DFT results

| formula | symmetry | case | theory | remark | result | experiment |
|---|---|---|---|---|---|---|
| BeO | F-43m, No. 216 | Cl substituting for O, 1 out of 27 | DFT-r2SCAN | - | calculated maximum gap around the Fermi energy 7.363 eV; calculated energy gap between occupied and unoccupied states 0.000 eV | undoped BeO (P63mc): band gap = 10.59 eV (ground-state structure, not zinc-blende; at Γ) |
| TiTaSn4 | I4/mcm, No. 140 | Bi substituting for Ta, 1 out of 4 | WC | - | near-Fermi-level density of states (DOS, window half-width ≈ 0.4 eV) 0.674 states/eV per atom | - |
| MgPb2S2Se | P3m1 | (11-20) surface, 4.1 Å film | DFT-PBEsol | - | conduction band minimum below the vacuum level 2.9 eV | - |
| PtB | R-3m | - | MS1 | - | near-Fermi-level density of states (DOS, window half-width ≈ 0.4 eV) 0.231 states/eV per atom | - |
| CaRu2BGe2 | P4/mmm, No. 123 | Fe substituting for Ru, 1 out of 8 | DFT-r2SCAN | - | unit-cell parameter a 4.121 Å; unit-cell parameter c 5.503 Å; mean dopant–neighbour distance over the 2 closest atoms 2.000 Å; change in cell volume per atom -1.351 % | - |
| HfZrCN | P3m1, No. 156 | - | PET-OMat-S (machine-learned potential) | without LO-TO splitting | highest-frequency Γ mode without LO–TO splitting 677 cm-1 | - |
| Sr5Pd2Ag | Fmmm | neutral N interstitial, 32-atom cell | DFT-HSE06 | - | near-Fermi-level density of states (DOS, window half-width ≈ 0.4 eV) 0.469 states/eV per atom | - |
| Sc2GeSe | R-3m, No. 166 | - | PET-OMAD-S (machine-learned potential) | - | atomic volume 20 Å^3/atom | - |
| Ca3Zn2Si4 | C2/m, No. 12 | - | r²SCAN+rVV10 | - | near-Fermi-level density of states (DOS, window half-width ≈ 0.2 eV) 0.265 states/eV per atom | - |
| Ta2WGe3Si3 | C2, No. 5 | neutral Ta-site vacancy, pure-element reservoirs, 27-atom supercell | r²SCAN+rVV10 | - | energy of formation 2.6 eV | - |
| Y2H2ClI3 | P3m1, No. 156 | neutral H-site vacancy (site 1 of 2), 32-site supercell | HSE06+D3 | - | mean radial shift ⟨Δr⟩ of the defect's first neighbours (negative if inward) 0.052 Å; maximum host-atom displacement 0.064 Å | - |
| MgCd2Zn2O5 | Cm, No. 8 | Fe substituting for Zn (site 2 of 2), 1 out of 6 | WC | doubtful: the moment doesn't fit the electron count, so bands are partly filled on this k-mesh | total magnetization of the cell 4.815 μB; largest local spin magnetic moment μ_spin 3.899 μB | - |